Calculated properties

1. WC-type molybdenum mononitride [P6̄m2, No. 187], shear strain of +1.2% between the [112̄0] and [0001] directions: PBEsol (remark: without LO-TO splitting) ω_max(Γ) 526 1/cm
2. CuNb₂Sb₃ [P4̄m2, No. 115], uniaxial [001] strain of +1.5%, laterally clamped: r2SCAN lowest zone-center optical phonon frequency (negative if imaginary) 88.16 1/cm
3. CdLa₃O [Pm3̄m, No. 221], ε_[110] = -1%, uniaxial: optB88-vdW (remark: without LO-TO splitting) ω_max(Γ) 355 1/cm
4. antimony oxysulfide [Cmc2₁, No. 36]: LDA (remark: doubtful: it includes the strain energy of another functional's geometry) formation energy from the elements -0.7 eV atom⁻¹
5. Al₂AsCuSe₂ [I4̄m2, No. 119]: PBEsol elastic stiffness constant C13 58.20 GPa, elastic stiffness constant C33 98.86 GPa, elastic stiffness constant C44 40.44 GPa, isotropic Poisson ratio (VRH) 0.311, polycrystalline longitudinal sound velocity 5.083 km s⁻¹, transverse sound velocity vt of the polycrystalline aggregate 2.662 km s⁻¹
6. Ag₂Al [P6̄2m, No. 189]: HISS calculated band gap 0.0 eV
7. Be₂Cd₂S₃Se [Amm2, No. 38], 10 GPa: r2SCAN largest S–ligand distance in the first coordination shell 2.085 Å, change in cell volume -10.57 %
8. aluminum monoxycarbide [P4̄m2, No. 115]: PBEsol harmonic average of the effective mass of holes over crystal directions 0.691 m₀, polycrystalline shear modulus in the Voigt-Reuss-Hill approximation 92.04 GPa, isotropic Young's modulus in the Voigt–Reuss–Hill (VRH) scheme 230.7 GPa, elastic stiffness constant C11 325.6 GPa, elastic stiffness constant C12 78.83 GPa
9. AlB₃N₄ [P4̄3m, No. 215]: DD-RSH-CAM calculated minimum vertical band gap 5.826 eV
10. AsBa₂BiOSr₂ [Imm2, No. 44]: HSE06 max. Γ phonon freq. (computed cell) 312.1 1/cm, mixing energy relative to Sr₄AsBiO and Ba₄AsBiO in the I4mm structure 10.97 meV/atom
11. AlAs₃B₂ [I4̄m2, No. 119], 10 GPa: PBEsol mean atomic volume 15 Å³ per atom
12. GeMo₂Sn₃ [Fmm2, No. 42]: PBEsol bulk elastic modulus 136 GPa